Relaxed structures from a DFT study of Cu on In's site at the P core of the Lomer edge dislocation in InP (F-43m)

They can include metastable forms and reference structures, such as a clean host or a free molecule. Learned potentials proposed many of the starting structures, and made any amorphous part.

The defect in the dipole's cell (CuIn279P280, charge -1, net moment 1 μB), relaxed in r2SCAN:
560
Lattice="20.6708 -20.9767 -2.0937 20.6722 20.9767 2.0832 0 0 16.707" pbc="T T T"
In 20.708 -18.753 -0.014
P 18.766 -17.169 0.003
P 22.876 -17.248 -0.006
In 21.27 -12.764 -0.003
In 25.403 -12.796 -0.006
In 17.208 -12.664 -0.007
In 13.136 -12.466 -0.008
P 23.354 -11.253 -0.005
P 27.557 -11.341 -0.006
P 19.278 -11.203 -0.004
P 11.027 -11.102 -0.003
P 15.234 -11.106 -0.004
In 8.944 -6.938 -0.002
In 13.098 -6.939 -0.004
In 17.191 -6.835 -0.004
In 21.204 -6.741 -0.005
In 25.367 -6.726 -0.006
In 29.601 -6.634 -0.007
In 33.793 -6.631 -0.008
P 11.021 -5.556 -0.003
P 6.938 -5.435 -0.002
P 15.103 -5.433 -0.003
P 19.121 -5.225 -0.005
P 23.235 -5.223 -0.006
P 27.418 -5.17 -0.007
P 35.955 -5.167 -0.009
P 31.688 -5.055 -0.008
In 9.542 -1.364 -0.002
In 12.503 -1.366 -0.003
Cu 33.784 -0.932 -0.009
In 1.57 -0.754 0
In 5.73 -0.836 -0.001
In 16.315 -0.835 -0.004
In 20.472 -0.762 -0.005
In 24.691 -0.73 -0.006
In 38.625 -0.662 -0.01
In 29.008 -0.636 -0.007
P 33.963 -2.051 1.947
In 36.026 -3.595 2.05
In 37.344 2.259 1.994
In 33.5 2.633 1.975
P 20.215 -20.202 2.074
In 23.126 -15.777 2.083
In 19.015 -15.731 2.091
P 25.287 -14.307 2.081
P 21.122 -14.233 2.089
P 17.109 -14.09 2.083
In 19.295 -9.758 2.083
In 23.37 -9.753 2.084
In 27.555 -9.787 2.082
In 11.024 -9.706 2.085
In 15.222 -9.708 2.083
P 8.922 -8.334 2.088
P 13.124 -8.333 2.087
P 17.268 -8.253 2.084
P 21.311 -8.219 2.083
P 25.454 -8.248 2.082
P 29.621 -8.202 2.08
In 11.02 -4.198 2.111
In 7.039 -4.021 2.085
In 14.997 -4.02 2.083
In 18.899 -3.764 2.084
In 23.02 -3.735 2.082
In 27.285 -3.648 2.079
In 31.775 -3.493 2.094
P 9.098 -2.61 2.139
P 12.94 -2.608 2.141
P 5.256 -2.27 2.086
P 16.782 -2.268 2.084
P 20.875 -2.217 2.083
P 25.046 -2.206 2.081
P 38.308 -2.197 2.059
P 29.381 -2.124 2.078
In 8.526 2.021 2.1
In 13.521 2.022 2.097
In 4.221 2.194 2.092
In 17.831 2.192 2.089
In 22.018 2.218 2.083
In 26.118 2.25 2.077
In 29.942 2.76 2.061
P 11.026 3.228 2.091
P 6.48 3.613 2.084
P 15.575 3.61 2.082
P 19.855 3.721 2.084
P 23.993 3.769 2.082
P 35.574 4.036 2.077
P 27.826 4.071 2.08
P 31.764 4.424 2.063
In 8.95 8.025 2.088
In 13.102 8.026 2.087
In 17.318 8.182 2.084
In 21.453 8.209 2.083
In 25.509 8.326 2.082
In 29.594 8.512 2.079
P 11.025 9.617 2.086
P 15.164 9.637 2.085
P 19.369 9.719 2.084
P 23.437 9.778 2.082
P 27.492 9.868 2.081
In 25.52 14.143 2.082
In 21.501 14.245 2.083
In 17.336 14.264 2.084
P 19.471 15.758 2.083
P 23.59 15.75 2.083
P 35.959 -5.153 4.147
In 34.382 -0.689 4.079
In 38.653 -0.725 4.143
P 36.665 0.852 4.121
In 35.683 5.476 4.146
In 31.716 5.785 4.142
In 20.685 -18.764 4.164
P 22.851 -17.254 4.17
P 18.716 -17.208 4.168
In 21.266 -12.767 4.176
In 25.399 -12.798 4.17
In 17.205 -12.661 4.168
In 13.133 -12.464 4.17
P 23.351 -11.255 4.173
P 27.554 -11.342 4.17
P 19.277 -11.203 4.172
P 11.025 -11.103 4.174
P 15.231 -11.104 4.173
In 8.938 -6.939 4.181
In 13.103 -6.939 4.181
In 17.189 -6.833 4.171
In 21.204 -6.741 4.171
In 25.366 -6.726 4.17
In 29.59 -6.648 4.172
In 33.805 -6.637 4.171
P 11.021 -5.571 4.202
P 6.937 -5.433 4.176
P 15.104 -5.431 4.175
P 19.123 -5.226 4.172
P 23.235 -5.223 4.171
P 27.419 -5.17 4.167
P 31.686 -5.073 4.172
In 9.648 -1.204 4.211
In 12.385 -1.199 4.213
In 1.544 -0.759 4.172
In 5.708 -0.838 4.181
In 16.324 -0.838 4.18
In 20.482 -0.762 4.173
In 24.698 -0.732 4.168
In 28.991 -0.651 4.155
P 7.93 0.624 4.178
P 14.109 0.625 4.178
P 3.745 0.744 4.175
P 18.291 0.743 4.173
P 22.487 0.771 4.171
P 26.707 0.83 4.168
P 30.583 1.381 4.16
P 32.815 1.371 4.157
In 11.025 4.825 4.183
In 6.66 5.112 4.175
In 15.389 5.111 4.172
In 19.595 5.199 4.172
In 23.718 5.233 4.17
In 27.706 5.501 4.166
P 8.923 6.454 4.176
P 13.127 6.454 4.175
P 17.435 6.667 4.171
P 21.609 6.731 4.171
P 25.605 6.894 4.17
P 29.612 7.114 4.161
P 33.803 7.128 4.166
In 11.026 11.184 4.176
In 15.164 11.194 4.173
In 19.344 11.227 4.172
In 23.416 11.226 4.17
In 27.496 11.269 4.17
P 17.262 12.73 4.171
P 25.45 12.722 4.17
P 13.093 12.777 4.174
P 21.401 12.761 4.171
In 23.804 17.215 4.172
In 19.661 17.262 4.165
P 21.829 18.76 4.167
In 36.105 -3.658 6.247
P 38.324 -2.197 6.248
P 34.018 -2.104 6.24
In 37.266 2.229 6.223
In 33.475 2.741 6.239
In 29.926 2.751 6.249
In 29.595 8.507 6.249
P 20.216 -20.204 6.26
In 18.994 -15.755 6.26
In 23.115 -15.782 6.259
P 25.276 -14.309 6.258
P 21.103 -14.247 6.26
P 17.115 -14.084 6.26
In 19.294 -9.758 6.259
In 23.371 -9.752 6.259
In 27.552 -9.792 6.259
In 11.022 -9.706 6.264
In 15.224 -9.709 6.263
P 8.918 -8.339 6.268
P 13.126 -8.338 6.267
P 17.268 -8.253 6.26
P 21.311 -8.219 6.26
P 25.455 -8.248 6.258
P 29.62 -8.207 6.26
In 11.02 -4.136 6.273
In 7.051 -4.014 6.267
In 14.987 -4.015 6.266
In 18.905 -3.763 6.261
In 23.026 -3.736 6.259
In 27.28 -3.656 6.255
In 31.719 -3.514 6.252
P 9.071 -2.586 6.272
P 12.969 -2.586 6.27
P 5.248 -2.278 6.264
P 16.791 -2.276 6.263
P 20.884 -2.218 6.26
P 25.053 -2.205 6.258
P 29.377 -2.115 6.255
In 8.5 2.022 6.268
In 13.537 2.023 6.268
In 4.2 2.189 6.264
In 17.836 2.19 6.262
In 22.019 2.216 6.259
In 26.113 2.248 6.256
P 11.022 3.217 6.264
P 6.456 3.618 6.263
P 15.585 3.617 6.262
P 19.859 3.722 6.26
P 23.992 3.769 6.259
P 27.817 4.07 6.257
P 35.576 4.069 6.254
P 31.702 4.466 6.253
In 8.947 8.023 6.265
In 13.103 8.024 6.264
In 17.319 8.18 6.26
In 21.454 8.208 6.259
In 25.509 8.325 6.258
P 11.024 9.613 6.263
P 15.164 9.635 6.261
P 19.369 9.718 6.26
P 23.437 9.777 6.258
P 27.494 9.864 6.256
In 25.523 14.143 6.259
In 21.5 14.245 6.258
In 17.337 14.265 6.254
P 23.59 15.748 6.26
P 19.471 15.762 6.255
P 22.851 -17.254 8.348
In 21.266 -12.766 8.342
In 25.398 -12.801 8.347
P 23.351 -11.255 8.345
P 27.553 -11.346 8.346
P 19.277 -11.202 8.349
P 15.233 -11.108 8.35
In 17.192 -6.835 8.35
In 21.207 -6.741 8.348
In 25.368 -6.728 8.347
In 29.592 -6.647 8.346
In 33.806 -6.647 8.345
P 15.111 -5.437 8.35
P 19.126 -5.228 8.349
P 23.239 -5.223 8.348
P 27.422 -5.17 8.347
P 35.967 -5.169 8.345
P 31.696 -5.062 8.346
In 16.323 -0.839 8.35
In 20.484 -0.763 8.349
In 24.699 -0.734 8.348
In 28.987 -0.651 8.347
In 34.414 -0.657 8.345
In 38.675 -0.734 8.344
P 18.293 0.741 8.349
P 22.489 0.771 8.348
P 26.708 0.83 8.347
P 36.675 0.839 8.344
P 30.582 1.38 8.346
P 32.815 1.378 8.345
In 15.391 5.114 8.35
In 19.596 5.199 8.349
In 23.717 5.233 8.348
In 27.704 5.5 8.346
In 35.691 5.491 8.345
In 31.701 5.81 8.345
P 17.437 6.669 8.349
P 21.609 6.732 8.349
P 25.603 6.893 8.346
P 29.597 7.129 8.346
P 33.802 7.13 8.345
In 19.345 11.226 8.347
In 23.416 11.226 8.346
In 27.497 11.261 8.349
P 17.262 12.732 8.345
P 25.452 12.718 8.346
P 21.4 12.762 8.347
In 19.677 17.249 8.344
In 23.802 17.215 8.348
P 21.825 18.76 8.346
In 20.684 -18.764 8.355
P 18.716 -17.208 8.352
In 17.207 -12.662 8.354
In 13.134 -12.465 8.354
P 11.025 -11.105 8.352
In 8.943 -6.928 8.351
In 13.098 -6.929 8.35
P 11.021 -5.553 8.351
P 6.931 -5.438 8.351
In 9.651 -1.215 8.351
In 12.39 -1.219 8.351
In 1.547 -0.761 8.353
In 5.71 -0.84 8.352
P 7.931 0.619 8.352
P 14.107 0.62 8.35
P 3.745 0.742 8.353
In 11.022 4.819 8.351
In 6.652 5.113 8.352
P 8.919 6.45 8.351
P 13.126 6.451 8.35
In 11.026 11.179 8.351
In 15.168 11.19 8.35
P 13.096 12.772 8.35
P 20.215 -20.202 10.446
In 23.125 -15.778 10.435
In 19.015 -15.732 10.43
P 25.286 -14.308 10.436
P 21.121 -14.233 10.431
P 17.109 -14.091 10.44
In 19.296 -9.758 10.439
In 23.37 -9.753 10.434
In 27.553 -9.792 10.433
In 11.024 -9.704 10.439
In 15.225 -9.71 10.438
P 8.919 -8.338 10.434
P 13.127 -8.337 10.434
P 17.269 -8.253 10.439
P 21.313 -8.219 10.437
P 25.455 -8.249 10.435
P 29.62 -8.207 10.432
In 11.02 -4.136 10.428
In 7.051 -4.014 10.435
In 14.987 -4.015 10.434
In 18.905 -3.763 10.436
In 23.026 -3.736 10.436
In 27.28 -3.657 10.438
In 36.105 -3.659 10.443
In 31.719 -3.514 10.44
P 9.072 -2.586 10.43
P 12.969 -2.586 10.431
P 5.248 -2.278 10.44
P 16.791 -2.277 10.436
P 20.884 -2.218 10.437
P 25.053 -2.205 10.437
P 38.324 -2.197 10.44
P 29.377 -2.115 10.438
P 34.018 -2.105 10.449
In 8.5 2.022 10.435
In 13.537 2.023 10.433
In 4.2 2.189 10.441
In 17.836 2.19 10.435
In 22.019 2.217 10.437
In 26.113 2.248 10.439
In 29.926 2.752 10.442
P 11.022 3.217 10.438
P 6.456 3.618 10.44
P 15.585 3.617 10.438
P 19.859 3.722 10.437
P 23.992 3.769 10.437
P 27.817 4.07 10.436
P 35.576 4.069 10.436
P 31.702 4.466 10.438
In 8.947 8.021 10.438
In 13.104 8.022 10.438
In 17.32 8.179 10.439
In 21.454 8.21 10.437
In 25.507 8.324 10.436
In 29.595 8.506 10.443
P 11.024 9.611 10.439
P 15.166 9.633 10.438
P 19.369 9.721 10.438
P 23.437 9.779 10.436
P 27.492 9.861 10.438
In 25.521 14.141 10.434
In 21.501 14.244 10.437
In 17.348 14.25 10.438
P 23.587 15.748 10.436
P 19.471 15.761 10.437
In 37.266 2.229 10.464
In 33.475 2.741 10.451
In 20.708 -18.753 12.534
P 18.766 -17.169 12.517
P 22.876 -17.248 12.525
In 21.27 -12.764 12.522
In 25.403 -12.796 12.523
In 17.208 -12.664 12.53
In 13.136 -12.466 12.531
P 23.354 -11.253 12.523
P 27.557 -11.341 12.523
P 19.279 -11.203 12.526
P 11.027 -11.103 12.527
P 15.235 -11.106 12.526
In 8.939 -6.939 12.521
In 13.104 -6.939 12.52
In 17.19 -6.833 12.527
In 21.204 -6.741 12.525
In 25.366 -6.727 12.524
In 29.591 -6.648 12.52
In 33.805 -6.638 12.519
P 11.021 -5.57 12.5
P 6.937 -5.432 12.527
P 15.106 -5.432 12.526
P 19.123 -5.226 12.525
P 23.236 -5.223 12.525
P 27.419 -5.171 12.526
P 35.959 -5.153 12.542
P 31.686 -5.073 12.52
In 9.649 -1.204 12.491
In 12.386 -1.2 12.489
In 1.544 -0.759 12.534
In 5.708 -0.837 12.523
In 16.325 -0.838 12.519
In 20.483 -0.762 12.524
In 24.699 -0.732 12.527
In 28.992 -0.651 12.538
In 38.653 -0.725 12.545
P 7.93 0.625 12.525
P 14.11 0.625 12.523
P 3.745 0.744 12.531
P 18.292 0.743 12.524
P 22.487 0.771 12.525
P 26.707 0.83 12.527
P 30.583 1.381 12.531
P 32.815 1.371 12.534
In 11.025 4.824 12.519
In 6.66 5.111 12.529
In 15.389 5.11 12.528
In 19.595 5.199 12.525
In 23.717 5.233 12.526
In 27.705 5.501 12.526
In 35.684 5.476 12.544
In 31.716 5.785 12.549
P 8.923 6.453 12.527
P 13.127 6.452 12.527
P 17.436 6.666 12.528
P 21.609 6.731 12.525
P 25.604 6.893 12.524
P 29.612 7.114 12.531
P 33.804 7.127 12.524
In 11.026 11.179 12.526
In 15.168 11.19 12.526
In 19.345 11.227 12.528
In 23.415 11.227 12.526
In 27.493 11.267 12.522
P 17.262 12.732 12.531
P 25.449 12.722 12.525
P 13.096 12.772 12.527
P 21.4 12.763 12.526
In 19.677 17.249 12.53
In 23.802 17.215 12.524
P 21.825 18.76 12.526
In 34.382 -0.689 12.611
P 36.665 0.853 12.566
P 20.251 -20.2 14.614
In 23.132 -15.775 14.613
In 19.023 -15.727 14.614
P 25.292 -14.305 14.612
P 21.129 -14.229 14.613
P 17.11 -14.093 14.615
In 19.296 -9.759 14.614
In 23.37 -9.753 14.613
In 27.556 -9.787 14.612
In 11.024 -9.705 14.615
In 15.223 -9.709 14.615
P 8.922 -8.333 14.614
P 13.125 -8.333 14.613
P 17.268 -8.253 14.615
P 21.311 -8.219 14.613
P 25.454 -8.249 14.613
P 29.621 -8.201 14.613
In 11.02 -4.197 14.591
In 7.04 -4.021 14.619
In 14.998 -4.02 14.617
In 18.899 -3.764 14.613
In 23.021 -3.735 14.613
In 27.285 -3.649 14.614
In 36.026 -3.595 14.64
In 31.775 -3.493 14.598
P 9.099 -2.609 14.564
P 12.941 -2.608 14.561
P 5.256 -2.269 14.618
P 16.782 -2.268 14.615
P 20.876 -2.217 14.614
P 25.047 -2.206 14.614
P 38.308 -2.197 14.628
P 29.381 -2.124 14.615
In 8.526 2.021 14.604
In 13.521 2.021 14.603
In 4.221 2.194 14.614
In 17.831 2.192 14.609
In 22.018 2.218 14.613
In 26.118 2.25 14.618
In 29.943 2.76 14.631
P 11.026 3.227 14.611
P 6.479 3.613 14.62
P 15.575 3.61 14.618
P 19.856 3.722 14.614
P 23.993 3.769 14.614
P 35.573 4.036 14.614
P 27.826 4.071 14.612
P 31.764 4.424 14.628
In 8.949 8.024 14.615
In 13.103 8.025 14.614
In 17.319 8.181 14.615
In 21.454 8.208 14.614
In 25.509 8.326 14.613
In 29.593 8.512 14.613
P 11.025 9.614 14.616
P 15.164 9.635 14.616
P 19.369 9.719 14.615
P 23.437 9.778 14.613
P 27.491 9.868 14.612
In 25.523 14.145 14.613
In 21.501 14.246 14.616
In 17.337 14.265 14.621
P 23.589 15.75 14.613
P 19.471 15.762 14.62
P 33.963 -2.051 14.743
In 37.344 2.259 14.694
In 33.5 2.633 14.716
P 7.998 0.613 16.705
P 14.051 0.612 16.704
P 18.277 0.748 16.703
P 3.776 0.751 16.706
P 22.476 0.771 16.702
P 26.7 0.825 16.701
P 36.654 0.877 16.697
P 32.836 1.13 16.699
P 30.6 1.374 16.699
In 11.026 4.826 16.705
In 6.665 5.115 16.706
In 15.388 5.113 16.703
In 19.594 5.199 16.702
In 23.717 5.233 16.702
In 27.703 5.502 16.7
In 35.686 5.466 16.698
In 31.705 5.795 16.699
P 8.927 6.456 16.705
P 13.127 6.455 16.704
P 17.435 6.667 16.703
P 21.607 6.731 16.702
P 25.602 6.895 16.701
P 29.604 7.122 16.7
P 33.806 7.124 16.698
In 11.027 11.184 16.704
In 15.164 11.194 16.704
In 19.345 11.227 16.703
In 23.417 11.226 16.701
In 27.497 11.269 16.7
P 17.262 12.73 16.705
P 25.45 12.722 16.7
P 13.094 12.777 16.704
P 21.401 12.762 16.702
In 23.804 17.216 16.701
In 19.661 17.262 16.709
P 21.829 18.76 16.706
